Computed values

Compound, Symmetry, Case, Functional, Remark, Result, lab value
rock-salt titanium(III) nitride, Fm-3m, -1.5% biaxial strain in the (110) plane, LDA, -, "density of states within about 0.2 eV of the Fermi level 0.384 states/eV per atom; mean Fermi velocity 7.528 10⁵ m/s; energy relative to the unstrained cell 9.185 meV/atom; mean in-plane stress, positive in tension -10.58 GPa", -
CuIn3, P4/mmm, -, PBEsol, doubtful, density of states within about 0.2 eV of the Fermi level 0.384 states/eV per atom, -
orthorhombic Mn2PtNi5, Cmmm, "+2% uniaxial strain along [100], other dimensions held", PBEsol, -, "density of states within about 0.2 eV of the Fermi level 1.045 states/eV per atom; spin polarisation near the Fermi level 8.17 %; largest spin moment on one atom 3.220 μB; energy relative to the unstrained cell 3.830 meV/atom; uniaxial stress, positive in tension 5.580 GPa", -
tetragonal NiRuAl2, P4/mmm, -, r2SCAN, -, density of states within about 0.2 eV of the Fermi level 0.325 states/eV per atom; mean Fermi velocity 5.599 10⁵ m/s, -
Ag2As2S3Te3, Cm, -, PBEsol, -, density of states within about 0.2 eV of the Fermi level 0.355 states/eV per atom, -
orthorhombic CoNi3, Cmmm, "+2% biaxial strain in the (001) plane, other dimensions held", r2SCAN, -, density of states within about 0.2 eV of the Fermi level 0.980 states/eV per atom; mean Fermi velocity 3.109 10⁵ m/s; spin polarisation near the Fermi level -73.10 %; largest spin moment on one atom 1.948 μB, "unstrained CoNi3 (Fm-3m): ordered moment 1.9 μB (for Co, neutron diffraction)"
trigonal WMo2, P-3m1, -1.2% uniaxial strain along [0001], LDA, -, density of states within about 0.2 eV of the Fermi level 0.543 states/eV per atom; mean Fermi velocity 7.739 10⁵ m/s, -
rhombohedral nickel subselenide, -, -0.5% biaxial strain in the (0001) plane, LDA, -, "density of states within about 0.2 eV of the Fermi level 0.412 states/eV per atom; energy relative to the unstrained cell 0.573 meV/atom; mean in-plane stress, positive in tension -1.509 GPa", -
TaSbSe5, I4mm, -, SCAN, -, density of states within about 0.2 eV of the Fermi level 0.420 states/eV per atom, -
cubic TaOs2Al, Fm-3m, on the lattice of VOs2Al, PBE, -, density of states within about 0.2 eV of the Fermi level 0.061 states/eV per atom, -
orthorhombic SnAsGe2, Pmm2, at 8 GPa, LDA, doubtful, density of states within about 0.2 eV of the Fermi level 0.350 states/eV per atom, -
tetragonal Mg2PdZn, P4/mmm, "-3% uniaxial strain along [110], other dimensions held", LDA, -, "density of states within about 0.2 eV of the Fermi level 0.292 states/eV per atom; uniaxial stress, positive in tension -5.524 GPa", -
tetragonal TiWRuPt, P4mm, -, PBEsol, -, density of states within about 0.2 eV of the Fermi level 0.798 states/eV per atom; mean Fermi velocity 3.330 10⁵ m/s, -
monoclinic Ta2V3CN4, Cm, on the lattice of Ta2Nb3CN4, r2SCAN+rVV10, -, density of states within about 0.2 eV of the Fermi level 0.490 states/eV per atom, -
Cu2NiAl, F-43m, -, r2SCAN, -, density of states within about 0.2 eV of the Fermi level 0.385 states/eV per atom; mean Fermi velocity 8.385 10⁵ m/s, -
cubic BaSrPb6, Fm-3m, -, r2SCAN, doubtful, density of states within about 0.2 eV of the Fermi level 0.327 states/eV per atom, -
CdCu3O4, -, atomically thin sheet, WC, -, density of states within about 0.2 eV of the Fermi level 0.298 states/eV per atom, -
orthorhombic La2ScHf, Pmm2, -, PBE+rVV10L, -, density of states within about 0.2 eV of the Fermi level 1.589 states/eV per atom; mean Fermi velocity 1.979 10⁵ m/s, -
trigonal PdTeSe, P3m1, -1% biaxial strain in the (11-20) plane, rev-vdW-DF2, -, "density of states within about 0.2 eV of the Fermi level 0.484 states/eV per atom; energy relative to the unstrained cell 1.354 meV/atom; mean in-plane stress, positive in tension -0.975 GPa", -
monoclinic Fe3Rh3AsP2, Pm, "+2.25% uniaxial strain along [010], other dimensions held", PBE, -, "density of states within about 0.2 eV of the Fermi level 0.707 states/eV per atom; spin polarisation near the Fermi level -75.74 %; largest spin moment on one atom 2.455 μB; uniaxial stress, positive in tension 4.375 GPa", -
Ag5NiSn2, Pmm2, -, PBE, -, density of states within about 0.2 eV of the Fermi level 0.362 states/eV per atom, -
Sr2In2AlPb, P3m1, +2.4% uniaxial strain along [1-100], r2SCAN, -, density of states within about 0.2 eV of the Fermi level 0.494 states/eV per atom, -
orthorhombic HfNiSi2, Pmn2_1, +2.25% biaxial strain in the (001) plane, r2SCAN, -, density of states within about 0.2 eV of the Fermi level 0.276 states/eV per atom, -
SnC, R-3m, -, PBE, -, density of states within about 0.2 eV of the Fermi level 0.116 states/eV per atom, -
orthorhombic Ni2GeSi, Pmc2_1, +1% biaxial strain in the (010) plane, r2SCAN, -, density of states within about 0.2 eV of the Fermi level 0.253 states/eV per atom, -
orthorhombic Nb3AlCN3, Pmm2, -, r2SCAN, -, density of states within about 0.2 eV of the Fermi level 0.321 states/eV per atom, -
MoFePtNi, P4mm, -, WC, -, density of states within about 0.2 eV of the Fermi level 0.842 states/eV per atom; mean Fermi velocity 3.164 10⁵ m/s; spin polarisation near the Fermi level -31.96 %; largest spin moment on one atom 2.828 μB, -
rhombohedral LaLi6Sc, R-3m, -, LAK, -, density of states within about 0.2 eV of the Fermi level 1.086 states/eV per atom, -
orthorhombic Ag4In, Ccce, -, PW91, -, density of states within about 0.2 eV of the Fermi level 0.279 states/eV per atom, -
monoclinic Ni2PI, Cm, +2.4% biaxial strain in the (001) plane, PBE+SOC, -, density of states within about 0.2 eV of the Fermi level 0.703 states/eV per atom, -
hexagonal CoAg, P-6m2, -, PBEsol, -, density of states within about 0.2 eV of the Fermi level 1.141 states/eV per atom; mean Fermi velocity 3.087 10⁵ m/s; spin polarisation near the Fermi level -72.78 %; largest spin moment on one atom 1.789 μB, -
monoclinic Pt3NiGeSi3, Pm, at 2.5 GPa, PBEsol, -, density of states within about 0.2 eV of the Fermi level 0.274 states/eV per atom, -